DFT results

Measurements on PdTe (P63/mmc) find a formation enthalpy of -39 kJ/mol (298 K).
Task: estimate the RPA@r2SCAN result for PdTe (Fm-3m).
Answer: E_f -0.28 eV atom⁻¹